Computed values

When an O atom (bonded to 2 In, 1 Ga and 1 Zn; 2.97 Å from the defect) at interstitial H (charge -1; as H on metal; nearest metals Zn at 1.7 Å, Zn at 1.8 Å, In at 3.1 Å, In at 3.4 Å and Zn at 3.7 Å) in amorphous InGaZnO4 of low density (5.24 g/cm³) is calculated with LAK on r2SCAN geometries (remark: such values missed their lab check; a learned potential made the glass; the structure isn't a minimum in HSE06; usually not the lowest form at this charge; includes a lasting rearrangement of the glass), the ¹⁷O C_Q is 2.63 MHz.

We ran RPBE//r2SCAN+rVV10 on the removal of one surface atom as SiF4(g) on silanol-terminated α-cristobalite SiO2(101) (4.9 single silanols/nm²) with 3.7 OH/nm² replaced by F (1.63 nm² cell) (remark: not checked against measurements; an upper bound) and found that its removal energy at the easiest site found, with any ligands taken from the surface is 10.20 eV.

When butanal adsorbed on amorphous HfO2 with 6.7 OH per nm² (1.19 nm² cell) is calculated with ωB97M-V//r2SCAN+rVV10 (remark: not checked against measurements; one patch of a glass that a learned potential made), the adsorption energy of the intact molecule, negative when bound is -1.28 eV.